Computed values

* ErOs3B2 [P6/mmm], compare: mixture: PBE against the same mixture formation energy from competing phases (GGA-PBE) 46 meV atom⁻¹